Computed values

## Ce-alloyed polar Pca2₁ Hf<sub>0.5</sub>Zr<sub>0.5</sub>O<sub>2</sub> with Ce on 12.5% of cation sites, in-plane lattice fixed to the polar phase's (001) plane at -2% biaxial strain, most stable orientation of this phase, one Hf<sub>14</sub>Zr<sub>14</sub>Ce<sub>4</sub>O<sub>64</sub> special quasirandom structure
r2SCAN+rVV10 results
remark: not checked against measurements
short lattice constant of the pseudocubic cell: 4.991 Å
intermediate pseudocubic lattice parameter: 5.183 Å
longest edge of the pseudocubic cell: 5.313 Å

## non-polar orthorhombic HfO<sub>2</sub> (space group Pbcn) co-doped with 6.25 cat.% Ca and 12.5 cat.% Ta, zero pressure, one Hf<sub>26</sub>Ta<sub>4</sub>Ca<sub>2</sub>O<sub>64</sub> SQS
r2SCAN+rVV10 results
remark: not checked against measurements
short lattice constant of the pseudocubic cell: 4.908 Å
intermediate pseudocubic lattice parameter: 5.201 Å
longest edge of the pseudocubic cell: 5.688 Å

## polar Pca2₁ ZrO<sub>2</sub> containing Lu on 6.25% of cation sites together with compensating O-site vacancies on 1.56% of O sites, in-plane lattice fixed to the polar phase's (111) plane at +2% biaxial strain, most stable orientation of this phase, one Zr<sub>30</sub>Lu<sub>2</sub>O<sub>63</sub> special quasirandom structure
r2SCAN+rVV10 results
remark: not checked against measurements
short lattice constant of the pseudocubic cell: 5.112 Å
intermediate pseudocubic lattice parameter: 5.140 Å
longest edge of the pseudocubic cell: 5.314 Å

## tetragonal P42/nmc Hf<sub>0.5</sub>Zr<sub>0.5</sub>O<sub>2</sub> with Y and V substituting 9.38% and 9.38% of the cations, respectively, zero pressure, one Hf<sub>13</sub>Zr<sub>13</sub>Y<sub>3</sub>V<sub>3</sub>O<sub>64</sub> SQS
HSE06 results
remark: not checked against measurements; the tetragonal cell is distorted, and is tetragonal only on average
short lattice constant of the pseudocubic cell: 5.085 Å
intermediate pseudocubic lattice parameter: 5.116 Å
longest edge of the pseudocubic cell: 5.203 Å

## polar orthorhombic (Pca21) HfO2 with Mg on 6.25% of the cation sites and compensating vacancies on 3.12% of the O sites, clamped to the polar phase's (001) plane at -2% biaxial strain, in its own lowest orientation, one quasi-random Hf30Mg2O62 cell
r²SCAN results
remark: not checked against measurements
short lattice constant of the pseudocubic cell: 4.934 Å
intermediate pseudocubic lattice parameter: 5.116 Å
longest edge of the pseudocubic cell: 5.250 Å

## antipolar orthorhombic (Pbca) HfO2 with Eu on 12.5% of the cation sites and compensating vacancies on 3.12% of the O sites, stress-free, one quasi-random Hf28Eu4O62 cell
LDA results
remark: not checked against measurements
short lattice constant of the pseudocubic cell: 5.011 Å
intermediate pseudocubic lattice parameter: 5.074 Å
longest edge of the pseudocubic cell: 5.207 Å

## tetragonal (P42/nmc) HfO2 with Ba on 6.25% of the cation sites and compensating vacancies on 3.12% of the O sites, clamped to the polar phase's (001) plane at -2% biaxial strain, in its own lowest orientation, one quasi-random Hf30Ba2O62 cell
r2SCAN+rVV10 results
remark: not checked against measurements; the tetragonal cell is distorted, and is tetragonal only on average
short lattice constant of the pseudocubic cell: 4.913 Å
intermediate pseudocubic lattice parameter: 5.173 Å
longest edge of the pseudocubic cell: 5.239 Å

## polar Pca2₁ ZrO<sub>2</sub> containing Al on 12.5% of cation sites together with compensating O-site vacancies on 3.12% of O sites, in-plane lattice fixed to the polar phase's (001) plane at 0% biaxial strain, most stable orientation of this phase, one Zr<sub>28</sub>Al<sub>4</sub>O<sub>62</sub> special quasirandom structure
PBEsol results
remark: not checked against measurements; the best-oriented polar phase is strongly distorted
short lattice constant of the pseudocubic cell: 5.019 Å
intermediate pseudocubic lattice parameter: 5.031 Å
longest edge of the pseudocubic cell: 5.225 Å

## polar Pca2₁ ZrO<sub>2</sub> containing Nd on 6.25% of cation sites together with compensating O-site vacancies on 1.56% of O sites, in-plane lattice fixed to the polar phase's (001) plane at +2% biaxial strain, most stable orientation of this phase, one Zr<sub>30</sub>Nd<sub>2</sub>O<sub>63</sub> special quasirandom structure
r2SCAN+rVV10 results
remark: not checked against measurements
short lattice constant of the pseudocubic cell: 5.027 Å
intermediate pseudocubic lattice parameter: 5.185 Å
longest edge of the pseudocubic cell: 5.401 Å

## tetragonal P42/nmc Hf<sub>0.5</sub>Zr<sub>0.5</sub>O<sub>2</sub> with La and P substituting 9.38% and 9.38% of the cations, respectively, zero pressure, one Hf<sub>13</sub>Zr<sub>13</sub>La<sub>3</sub>P<sub>3</sub>O<sub>64</sub> SQS
LDA results
remark: not checked against measurements; the tetragonal cell is distorted, and is tetragonal only on average
short lattice constant of the pseudocubic cell: 5.086 Å
intermediate pseudocubic lattice parameter: 5.104 Å
longest edge of the pseudocubic cell: 5.142 Å

## antipolar orthorhombic (Pbca) Hf0.5Zr0.5O2 with S on 6.25% of the anion sites, zero pressure, one Hf<sub>16</sub>Zr<sub>16</sub>O<sub>60</sub>S<sub>4</sub> SQS
r²SCAN results
remark: not checked against measurements
short lattice constant of the pseudocubic cell: 5.094 Å
intermediate pseudocubic lattice parameter: 5.123 Å
longest edge of the pseudocubic cell: 5.324 Å

## tetragonal P42/nmc ZrO<sub>2</sub> with Si and Ce substituting 3.12% and 3.12% of the cations, respectively, zero pressure, one Zr<sub>30</sub>SiCeO<sub>64</sub> SQS
LDA results
remark: not checked against measurements
short lattice constant of the pseudocubic cell: 5.046 Å
intermediate pseudocubic lattice parameter: 5.047 Å
longest edge of the pseudocubic cell: 5.075 Å

## antipolar orthorhombic Pbca ZrO<sub>2</sub> with cation fractions of 6.25% lanthanum and 3.12% tungsten, zero pressure, one Zr<sub>29</sub>La<sub>2</sub>WO<sub>64</sub> SQS
r²SCAN results
remark: not checked against measurements
short lattice constant of the pseudocubic cell: 5.085 Å
intermediate pseudocubic lattice parameter: 5.134 Å
longest edge of the pseudocubic cell: 5.292 Å

## tetragonal (P42/nmc) Hf0.75Zr0.25O2 with Ti on 3.12% of the cation sites, stress-free, one quasi-random Hf23Zr8TiO64 cell
HSE06 results
remark: not checked against measurements
short lattice constant of the pseudocubic cell: 5.058 Å
intermediate pseudocubic lattice parameter: 5.058 Å
longest edge of the pseudocubic cell: 5.195 Å

## antipolar orthorhombic (Pbca) HfO2 with Y on 6.25% of the cation sites and V on 6.25% of the cation sites, stress-free, one quasi-random Hf28Y2V2O64 cell
r²SCAN results
remark: not checked against measurements
short lattice constant of the pseudocubic cell: 5.003 Å
intermediate pseudocubic lattice parameter: 5.066 Å
longest edge of the pseudocubic cell: 5.222 Å

## monoclinic (P21/c) ZrO2 with Pr on 18.8% of the cation sites and compensating vacancies on 4.69% of the O sites, stress-free, one quasi-random Zr26Pr6O61 cell
r2SCAN+rVV10 results
remark: not checked against measurements
short lattice constant of the pseudocubic cell: 5.223 Å
intermediate pseudocubic lattice parameter: 5.283 Å
longest edge of the pseudocubic cell: 5.353 Å

## non-polar orthorhombic (Pbcn) HfO2 with Al on 12.5% of the cation sites and compensating vacancies on 3.12% of the O sites, clamped to the polar phase's (001) plane at 0% biaxial strain, in its own lowest orientation, one quasi-random Hf28Al4O62 cell
r²SCAN results
remark: not checked against measurements
short lattice constant of the pseudocubic cell: 4.982 Å
intermediate pseudocubic lattice parameter: 5.278 Å
longest edge of the pseudocubic cell: 5.558 Å

## tetragonal (P42/nmc) Hf0.75Zr0.25O2 with Gd on 12.5% of the cation sites and compensating vacancies on 3.12% of the O sites, stress-free, one quasi-random Hf21Zr7Gd4O62 cell
LDA results
remark: not checked against measurements; nearer to cubic than to tetragonal
short lattice constant of the pseudocubic cell: 5.061 Å
intermediate pseudocubic lattice parameter: 5.064 Å
longest edge of the pseudocubic cell: 5.080 Å

## polar orthorhombic (Pca21) HfO2 with La on 6.25% of the cation sites and compensating vacancies on 1.56% of the O sites, clamped to the polar phase's (001) plane at -1% biaxial strain, in its own lowest orientation, one quasi-random Hf30La2O63 cell
r2SCAN+rVV10 results
remark: not checked against measurements
short lattice constant of the pseudocubic cell: 4.993 Å
intermediate pseudocubic lattice parameter: 5.124 Å
longest edge of the pseudocubic cell: 5.211 Å

## non-polar orthorhombic HfO<sub>2</sub> (space group Pbcn) co-doped with 6.25 cat.% Mg and 12.5 cat.% Ta, zero pressure, one Hf<sub>26</sub>Ta<sub>4</sub>Mg<sub>2</sub>O<sub>64</sub> SQS
PBEsol results
remark: not checked against measurements
short lattice constant of the pseudocubic cell: 4.887 Å
intermediate pseudocubic lattice parameter: 5.170 Å
longest edge of the pseudocubic cell: 5.675 Å

## Y- and Ta-codoped o-HfO<sub>2</sub> (Pca2₁), Y at 6.25% and Ta at 6.25% of the cation sublattice, in-plane lattice fixed to the polar phase's (001) plane at -2% biaxial strain, most stable orientation of this phase, one Hf<sub>28</sub>Y<sub>2</sub>Ta<sub>2</sub>O<sub>64</sub> special quasirandom structure
r²SCAN results
remark: not checked against measurements
short lattice constant of the pseudocubic cell: 4.941 Å
intermediate pseudocubic lattice parameter: 5.150 Å
longest edge of the pseudocubic cell: 5.273 Å

## antipolar orthorhombic (Pbca) HfO2 with Ga on 9.38% of the cation sites and P on 9.38% of the cation sites, stress-free, one quasi-random Hf26Ga3P3O64 cell
PBEsol results
remark: not checked against measurements
short lattice constant of the pseudocubic cell: 4.960 Å
intermediate pseudocubic lattice parameter: 5.091 Å
longest edge of the pseudocubic cell: 5.198 Å

## polar orthorhombic (Pca21) HfO2 with Sc on 6.25% of the cation sites and compensating vacancies on 1.56% of the O sites, clamped to the polar phase's (111) plane at +1% biaxial strain, in its own lowest orientation, one quasi-random Hf30Sc2O63 cell
PBEsol results
remark: not checked against measurements
short lattice constant of the pseudocubic cell: 5.033 Å
intermediate pseudocubic lattice parameter: 5.076 Å
longest edge of the pseudocubic cell: 5.241 Å

## tetragonal P42/nmc ZrO<sub>2</sub> with Sc and Mo substituting 12.5% and 6.25% of the cations, respectively, zero pressure, one Zr<sub>26</sub>Sc<sub>4</sub>Mo<sub>2</sub>O<sub>64</sub> SQS
HSE06 results
remark: not checked against measurements
short lattice constant of the pseudocubic cell: 5.067 Å
intermediate pseudocubic lattice parameter: 5.084 Å
longest edge of the pseudocubic cell: 5.191 Å